Q: What does r2SCAN molecular dynamics give for the recoil ejection of O from the surface of bare anatase TiO2(001) (kick along the outward normal to the O atom, which has 2 O-Ti bonds to the surface and lies 0.01 Å below the highest atom, 1.28 nm² cell at 0 K, one trajectory after a recoil of 10.17 eV)?
A: The force pulling the O back (at 4.93 fs) is 3.38 eV/Å, the force pulling the O back (at 10.32 fs) is 5.08 eV/Å, the force pulling the O back (at 15.59 fs) is 4.93 eV/Å, the force pulling the O back (at 23.34 fs) is 2.32 eV/Å, the force pulling the O back (at 32.7 fs) is 1.72 eV/Å and the force pulling the O back (at 43.88 fs) is 1.05 eV/Å.